DFT results

Task: estimate the r2SCAN+U, with independent particles result for orthorhombic CuPd4O5 in Cccm (gap: HSE06, wavelength: 365, period: 100, width: 30, height: 150).
Answer: film RI at 365 nm 2.36 and optical constant k of the film at 365 nm 1.76

Task: estimate the r²SCAN result for the (103) facet of tetragonal HgCdZn2S4 in I-42m.
Answer: E_surf 0.59 J m⁻²

Task: estimate the r2SCAN+U result for monoclinic VO(PO4) in C2 (temperature: 300).
Answer: maximum directional κ_L at 300 K from the r2SCAN+U phonon Boltzmann transport equation 9.31 W/m·K, r2SCAN+U BTE mean phonon thermal conductivity at 300 K neglecting phonon-isotope scattering 7.22 W/m·K, Γ_4ph/Γ_total of heat-carrying phonons at 300 K (r2SCAN+U, BTE) 16.7 %, r2SCAN+U BTE phonon MFP at 50% thermal conductivity accumulation at 300 K 8.8 nm, a-axis lattice thermal conductivity κ_lat at 300 K (r2SCAN+U, phonon BTE) 8.55 W/m·K and lattice thermal conductivity along the b axis at 300 K (BTE, r2SCAN+U) 3.91 W/m·K

Q: What does r²SCAN give for the (001) surface of BaGe2O5 in Cmce?
A: The E_surf is 0.36 J m⁻².

Q: What does r2SCAN, for the best-conducting or the mean polarisation give for ZnAl in R-3m?
A: The energy of the first plasmon for the polarisation of highest conductivity or averaged over polarisations is 14.29 eV.

Q: What does r2SCAN+rVV10 give for BaBi2O4 in P-1?
A: The E_form is -1.82 eV atom⁻¹.

Task: estimate the HSE result for rhombohedral CsYTe2 in R-3m.
Answer: net magnetic moment μ 0.00 μB per atom

Task: estimate the r²SCAN result for hexagonal MoP in P-6m2.
Answer: G 146 GPa and E-modulus 362 GPa

Task: estimate the r²SCAN result for the (100) facet of tetragonal SrIr2Sb2 in P4/nmm.
Answer: E_surf 0.68 J m⁻²

Q: What does r²SCAN give for cubic Ge4CO6 in F-43m?
A: The net magnetic moment μ is 0.00 μB per atom.

Task: estimate the r²SCAN result for Gd5Y3O12 in I212121.
Answer: MFP below which phonons contribute 50% of κ_lat at 300 K (r²SCAN, BTE) 141.9 nm and relative weight of four-phonon processes in the scattering of heat-conducting phonons at 300 K (r2SCAN Boltzmann transport) 2.1 %

Task: estimate the at 0 K, r2SCAN+rVV10 result for orthorhombic AlSbSe3 in Cmc21.
Answer: largest clamped electro-optic coefficient 6.06 pm/V, highest clamped EO figure of merit n³r 124.5 pm/V and clamped (n³r/ε)_max with ε along the field 11.65 pm/V